First-principles data

PBE0 run on Ca12V7WO32 in P1 finished: formation energy from the elements = -2.90 eV per atom
r2SCAN run on MnP-type zirconium monotelluride in Pnma finished: formation energy from the elements = -1.01 eV per atom